First-principles data

With r2SCAN, we obtain for LaAg3Ti4O12 [Im-3] a log moment slope with log volume of 0.38 and a hydrostatic bulk modulus of 209 GPa.

With r2SCAN, we obtain for Hf6PtTe2 [P-62m, no. 189] a states at Fermi level with spin-orbit coupling of 0.47 per eV per atom.